Computed values

ScInN₂ (C2/m) | LDA (remark: doubtful) | hole mass (harmonic mean over directions) 0.588 m_e
Sn₂HfTiO₆ (Amm2), +2.4% strain along [001], no Poisson relaxation | PBEsol | hole mass (harmonic mean over directions) 0.509 m_e | energy relative to the unstrained cell 2.930 meV/atom | uniaxial stress, positive in tension 3.267 GPa
Na₃AlP₂ (C2/c), (001) biaxial strain, ε = -3% | LDA | hole mass (harmonic mean over directions) 1.277 m_e
Sn₄S₂TeSe (Pm) | r2SCAN | hole mass (harmonic mean over directions) 0.480 m_e
MoO₃, 2D sheet | PBE+SOC | hole mass (harmonic mean over directions) 1.178 m_e
Ge₃SiO₈ (R3̄), under uniaxial strain of +1.6% in the [11̄00] direction | PBEsol | hole mass (harmonic mean over directions) 0.818 m_e | energy relative to the unstrained cell 2.710 meV/atom | uniaxial stress, positive in tension 6.869 GPa
MgSn₃Cd₂O₆ (P4mm) | PBE+D3(BJ) | hole mass (harmonic mean over directions) 0.916 m_e
W₄SeS₇ (Cm) | PBE+D3(BJ) | hole mass (harmonic mean over directions) 0.664 m_e
TiSi2C3 (P3m1), -1.5% biaxial strain in the (0001) plane | mBJ | hole mass (harmonic mean over directions) 0.769 m_e
Cs₃YBr₆ (Fm3̄m) | rSCAN (remark: doubtful) | hole mass (harmonic mean over directions) 2.596 m_e
SrGa₂O₄ (Cc) | PBEsol | hole mass (harmonic mean over directions) 1.353 m_e
Ba₂CaHf₃O₉ (Amm2) | PBE (remark: doubtful) | hole mass (harmonic mean over directions) 1.296 m_e
Cd2Zn4S3Te3 (Cm), +2% biaxial strain in the (001) plane | r2SCAN | hole mass (harmonic mean over directions) 0.295 m_e | energy relative to the unstrained cell 4.753 meV/atom | mean in-plane stress, positive in tension 1.479 GPa
InAl₃O₆ (Cm) | PBEsol | hole mass (harmonic mean over directions) 2.843 m_e
SrAl2SnO6 (I-42m), at 4 GPa | r2SCAN | hole mass (harmonic mean over directions) 1.254 m_e
Bi2S3, sheet, -2% biaxial strain in its plane | PBEsol | hole mass (harmonic mean over directions) 0.460 m_e | energy relative to the unstrained cell 4.533 meV/atom | mean in-plane stress, positive in tension -1.091 N/m
TiWO₅ (I4mm) | PBEsol (remark: doubtful) | hole mass (harmonic mean over directions) 1.355 m_e
MgZn₇O₈ (Pm), under uniaxial strain of -0.5% in the [001] direction | PBEsol | hole mass (harmonic mean over directions) 0.513 m_e
MgSn₂TeO₆ (Fm3̄m) | LDA | hole mass (harmonic mean over directions) 0.545 m_e
InAlN₂ (P3m1) | optB86b-vdW | hole mass (harmonic mean over directions) 0.403 m_e
Ag₄AlVO₆ (F222) | PBE (remark: doubtful: the gap is so narrow that the bands may be inverted) | hole mass (harmonic mean over directions) 1.606 m_e
La₂ScAlO₆ (R3̄) | PBEsol (remark: doubtful) | hole mass (harmonic mean over directions) 0.996 m_e
BiGaS2Te (Imm2) | r2SCAN | hole mass (harmonic mean over directions) 1.365 m_e
ZrSi2O6 (C222), at 3 GPa | r2SCAN (remark: doubtful) | hole mass (harmonic mean over directions) 1.821 m_e
InVO4 (I41/a) | PBE+U (remark: doubtful) | hole mass (harmonic mean over directions) 1.868 m_e
ZrNBr (Pmmn) | r2SCAN (remark: doubtful) | hole mass (harmonic mean over directions) 0.728 m_e
tetragonal BaTiO₃ (P4mm), (110) biaxial strain, ε = -1.2% | PBE (remark: doubtful) | hole mass (harmonic mean over directions) 1.252 m_e
W₄Se₅Te₃ (P3m1), under uniaxial strain of -1% in the [11̄00] direction | RPBE | hole mass (harmonic mean over directions) 1.002 m_e
Sr2ZrSnO6 (P4/mmm) | r2SCAN (remark: doubtful) | hole mass (harmonic mean over directions) 1.367 m_e
delafossite CuTaN₂ (R3̄m) | mBJ (remark: doubtful) | hole mass (harmonic mean over directions) 0.424 m_e
Ba₃ZrTi₂O₉ (Cmm2), at 10 GPa | PBEsol (remark: doubtful) | hole mass (harmonic mean over directions) 1.101 m_e
Cs₅Cl₃Br₂ (Cmmm), under uniaxial strain of +1% in the [010] direction | PBEsol | hole mass (harmonic mean over directions) 1.206 m_e | energy relative to the unstrained cell 0.218 meV/atom | uniaxial stress, positive in tension 0.232 GPa